| compound | case | functional | d(Ti–O) at the TS (bond formed) [Å] | TS bond distance H-O, shorter of the two bonds formed in the reaction [Å] | TS bond distance H-O, longer of the two bonds formed in the reaction [Å] | transition-state interatomic distance of the O–H bond broken in the reaction, smaller of two values [Å] | transition-state interatomic distance of the O–H bond broken in the reaction, larger of two values [Å] | d(Ti–O) at the TS (bond cleaved) [Å] |
|---|---|---|---|---|---|---|---|---|
| hydroxylated anatase TiO$_2$(001), OH_t density = 4.7 nm⁻² (t = terminal) | reaction O-Ti(OtBu)3* + H2O → O-Ti(OH)(OtBu)2* + tBuOH (co-reactant's ligand exchange; following O-H* + Ti(OtBu)4 → O-Ti(OtBu)3* + tBuOH; the grafted Ti is bonded to one O and one OH of the surface), 1.28 nm² cell | r²SCAN+rVV10 | 2.01 | 0.99 | 1.11 | 1.31 | 1.69 | 2.15 |